Simulation summary

Formula; Space group; Case; Method; Remark; Result
amorphous In-Ga mixed oxide with a molar In-to-Ga ratio of 1:2; -; "In atom (with a share of the trapped electrons; neighbours O at 2.11, 2.12, 2.24 and 2.24 Å; nearest metal Ga at 2.64 Å; 1.62 Å from the defect) at an O vacancy (charge 0; the missing O was bonded to 2 In and 1 Ga; nearest metals In at 1.6 Å, Ga at 1.8 Å, In at 2.7 Å, Ga at 3.0 Å and Ga at 3.3 Å)"; r2SCAN ΔSCF; "not checked against measurements; a learned potential made the glass"; In 3d chemical shift in binding energy, referenced to the average of all In sites in the defect-free film -0.38 eV
Ni(acac)2 adsorbed on Ni/Si-terminated NiSi(111) precovered with 3.9 I per nm²; -; 1.54 nm² cell, acac: acetylacetonate; rev-vdW-DF2; "this method missed its lab check on clean surfaces; it binds differently on the clean surface"; change in adsorption energy relative to the clean surface (positive = weaker binding) 0.40 eV
Ge; -; F_i–In_Ge center, at the experimental lattice parameters, q = 0, point group C1, nearly Cs; r2SCAN; the cell may be too small; "defect bond length d_F-Ge from a single-k-point calculation in the 64-site supercell 1.853 angstrom; net μ_spin 0 μB"
O vacancy near the Al2O3/Ga-terminated GaAs(001) interface; -; 4.7 Å into the amorphous Al2O3 from interface 2, the lower cation-terminated (001) face of GaAs against Al2O3, at a site bonded to 4 Al; HSE06; one site in one model; "net spin polarization N↑ − N↓ in charge state +1 1 μB; nearest Al–Al spacing across the vacancy for q = +1 3.01 angstrom; maximum Hirshfeld spin moment on a single atom (Al), charge state +1 0.22 μB"
amorphous In-Ga-Zn oxide (In:Ga:Zn = 1:3:6); -; "H atom (of a hydroxyl; nearest O at 0.967 and 2.54 Å; its O has Zn at 2.02 Å (which has 4 O), Ga at 2.10 Å (5 O), Zn at 2.28 Å (3 O)) at interstitial H (charge -1; as a hydroxyl; nearest metals Zn at 2.3 Å, Zn at 2.5 Å, Ga at 2.6 Å, Ga at 2.6 Å and Zn at 2.7 Å)"; r2SCAN; "such values missed their lab check, which had only other elements; a learned potential made the glass; it may ionize in a larger cell; metals trap two of the electrons, and in HSE06 such forms are almost never as stable as charge +1"; "C_Q(²H) 0.300 MHz; quadrupolar asymmetry 0.01"
gaseous Mn(CO)(SMe2); -; name: carbonyl(dimethyl sulfide)manganese; ωB97M-V//ωB97X-D3(BJ); "not checked against measurements; spin-contaminated"; adiabatic electron affinity (AEA) for forming the rearranged anion 3.26 eV
o-HfO2; Pca2_1; Zr_Hf–Sc_Hf center, charge 0, spin 1/2, about C1 symmetry, nucleus: Zr with 7 O at 2.02 to 2.29 Å, part of the defect, 3.73 Å from the atom with the most spin; DD-PBE0 on HSE06 geometries; "the electron may be partly the host's own; the isotropic part lacks core polarization"; anisotropic component (A∥ − A_iso)/2 of the ⁹¹Zr hyperfine tensor -0.14 MHz
bare (010) surface of β-Ga2O3; -; reaction GaCl3(THF)* + 3 H* (on O) → Ga vacancy holding 3 H + GaCl3(THF)(g) at a top Ga atom (originally bonded to 3 O), in-plane supercell area: 1.37 nm2; rev-vdW-DF2//r2SCAN+rVV10; "not checked against measurements; a state may be metastable; the surface is metastable, as it has a lower form"; desorption energy of the volatile etch product 2.54 eV
Cu(100) (clean surface); -; ordered monolayer of the alcohol C4H10O (R-OH → RO* + ½ H2, R = butyl); BEEF-vdW on rev-vdW-DF2 geometries; "not checked against measurements; a small difference, which magnifies errors"; "grafting energy per additional molecule between grafting densities of 3.94 and 4.51 nm⁻² (negative = favourable) -0.9 eV; grafting energy per additional molecule between grafting densities of 4.51 and 5.26 nm⁻² (negative = favourable) 0.2 eV"
elementary step RhCl(CO)2* + * → Rh(CO)2* + Cl* on Rh(111); -; -; harmonic transition-state theory on RPBE//rev-vdW-DF2; a ligand is bound by another atom than usual; log10 of the reverse reaction rate per site in s⁻¹ at unit coverages and 300 °C 10.7
elementary step CHCCHCCH* + * → CHCCHCC* + H* on Ir(100); -; -; harmonic transition-state theory on r2SCAN+rVV10//rev-vdW-DF2; the same calculation in rev-vdW-DF2 missed its lab check on barriers; "decadic logarithm of the forward rate coefficient in s⁻¹ at 200 °C 4.3; decadic logarithm of the forward rate coefficient in s⁻¹ at 300 °C 5.9; decadic logarithm of the forward rate coefficient in s⁻¹ at 400 °C 7.0; log10 of the reverse reaction rate per site in s⁻¹ at unit coverages and 300 °C 6.1"
N-modified Mo(110) (4.8 N nm⁻² added to the bare surface); -; recoil ejection of Mo from the surface, single MD trajectory, 10.45 eV outward normal recoil of Mo (10 Mo-Mo, 2 Mo-N surface bonds, depth 0.94 Å below the top atom), cell area 0.84 nm², 0 K; r2SCAN molecular dynamics; -; "Mo restoring force (t = 13.08 fs) 3.55 eV/Å; Mo restoring force (t = 23.96 fs) 1.85 eV/Å; Mo restoring force (t = 37.92 fs) 2.51 eV/Å; Mo restoring force (t = 50.6 fs) 2.76 eV/Å; Mo restoring force (t = 67.28 fs) 2.52 eV/Å; Mo restoring force (t = 86.92 fs) 2.29 eV/Å"
amorphous indium gallium zinc oxide with an atomic ratio of In:Ga:Zn = 2:1:1; -; "O atom (bonded to 2 In and 2 Zn; 2.61 Å from the defect) at an O vacancy with one H 2.1 Å away (charge -1; as H on metal; the missing O was bonded to 2 Ga and 1 Zn; the metals nearest to the vacant site are Ga at 1.6 Å, Zn at 1.9 Å, Ga at 1.9 Å, Ga at 2.7 Å and Zn at 3.4 Å)"; r2SCAN; "not checked against measurements; a learned potential made the glass; it may ionize in a larger cell; metals trap two of the electrons, and in HSE06 such forms are almost never as stable as charge +1; without the cell's charged background, about 0.2 eV higher per unit of positive charge; with the core hole its sign may differ"; "initial-state O 1s core-level binding energy shift relative to the O average in the defect-free film 0.04 eV; defect-induced initial-state shift in the O 1s binding energy of the same atom -0.18 eV"
freestanding (-111)-oriented monoclinic ZrO2 (P21/c) thin film with a thickness of 6 cation layers; -; with 2 H2O taken up on each face, doped with 1 La for Zr and 1 interstitial H per 44 Å² cell, dopants in the outermost cation layer; r2SCAN+rVV10; not checked against measurements; doping reaction energy (reactants: H2O and hexagonal La2O3, by-product: monoclinic ZrO2) -0.730 eV per La
Ni3Si; Pm-3m; interstitial Ar, another low site, Ar takes a site of Si and pushes that atom out, Ar next to 10 Ni and 2 Si, host Si displaced off the lattice sites, 0.53 Å from the nearest ideal Si site; r2SCAN; -; "minimum Ar-Ni distance 2.33 angstrom; minimum Ar-Si distance 2.40 angstrom"
HfAu3; Pmmn; with the a axis shorter than b; r2SCAN + SOC; not checked against measurements; "electron-phonon coupling constant λ 0.406; λtr (∥ a) 0.405; electron–phonon transport coupling parameter λtr for current along b 0.452; transport EPC constant λtr (c axis) 0.434; logarithmic mean phonon energy, ω_log 8.83 meV"
V2AlC; P63/mmc; Os on C's site; r2SCAN; not checked against measurements; defect formation energy of dissolved Os, carbon chemical potential from diamond, Os from its bulk 6.36 eV
reactant complex of the gas-phase abstraction Rh(cod)Cp + Br → Rh(cyclo[CH2CH2CHCHCH2CHCHCH])Cp + HBr; -; "doublet; cod: 1,5-cyclooctadiene"; ωB97M-V//ωB97X-D3(BJ); not checked against measurements; enthalpy relative to the separated reactants at 298 K -102.4 kJ mol⁻¹
Sn-doped AlP (F-43m, 6.25% of Al sites substituted, 1.5×10²¹ cm⁻³); -; periodic charge-neutral doping, pristine r2SCAN lattice constants, SOC not included; r2SCAN; the same calculation in HSE06 missed its lab check; "computed bandgap shift of the undoped host with the same number of added electrons and a uniform compensating background -0.021 eV; optical effective mass of the undoped host with the same number of electrons added in a jellium background 0.455 mₑ; unscreened free-carrier plasma energy of the undoped crystal with as many electrons and a uniform neutralising background 2.15 eV"
amorphous In-Zn mixed oxide with a molar In-to-Zn ratio of 1:3; -; O atom (bonded to 1 In and 2 Zn at 1.91 to 2.09 Å), defect-free, melt-quenched sample 6; HSE06 on r2SCAN geometries; "such values missed their lab check; a learned potential made the glass"; nuclear quadrupole coupling constant C_Q of ¹⁷O 5.38 MHz
HF-induced Hf–O bond scission in Hf(OSiH3)2(OH)-OSiH3 (a cluster representing hafnium silicate) in water; -; pathway with the entering group first bound to the metal, at 1 M etchant with 3 more explicit waters; ωB97M-V/C-PCM//B3LYP-D4; "this method missed its lab check; includes the metal's uptake of water; the metal may hold too few waters; forms with a further bridge, which can be much lower, were left out"; G(product complex) − G(separated reactants) at 25 °C -88.1 kJ mol⁻¹
amorphous In-Ga mixed oxide with a molar In-to-Ga ratio of 1:5; -; "O atom (neighbours Ga at 1.88 Å (which has 4 O), Ga at 1.89 Å (4 O), Ga at 1.98 Å (4 O); 2.21 Å from the defect) at an O vacancy (charge +2; the missing O was bonded to 1 In and 2 Ga; nearest metals Ga at 2.1 Å, Ga at 2.4 Å, In at 2.5 Å, Ga at 3.6 Å and Ga at 3.6 Å)"; LAK on r2SCAN geometries; "such values missed their lab check; a learned potential made the glass; includes a lasting rearrangement of the glass"; "nuclear quadrupole coupling constant C_Q of ¹⁷O 6.72 MHz; quadrupolar asymmetry 0.43"
β-Si3N4(0001) with 6.0 NH2 and 6.0 NH per nm²; -; band of the antisymmetric N-H stretch of NH2 bonded to Si (one mode per cell) at the reacting site after the step N-HfCl(NH2)2* + NH3 → N-Hf(NH2)3* + HCl (earlier: HfCl4 binds at N-H and loses Cl as HCl, then NH3 replaces the grafted group's Cl with NH2, releasing HCl (twice)), 1.5 nm² cell; r2SCAN+rVV10; "not checked against measurements; the product may have lower forms"; infrared intensity per cell for polarization perpendicular to the surface 0.5 km/mol
θ-Al2O3; C2/m; Si_Al–Hf_Al center, ground-state structure at each charge state q; HSE06; not checked against measurements; "transition level ε(-/0) measured from the VBM 6.07 eV; pressure coefficient of ε(0/-1) − EV 4 meV/GPa; shift per unit pressure of the (0/-1) trap depth measured from the conduction band edge, EC − ET 41 meV/GPa"